Calculated properties

1. tetragonal AlHg$_{2}$AgS$_{4}$ (100) surface [I$\bar{4}$2m, #121], terminated by 2 S, with AgHg$_{2}$Al beneath: r²SCAN outward shift δz of outer S atoms with respect to mid-slab 0.19 Å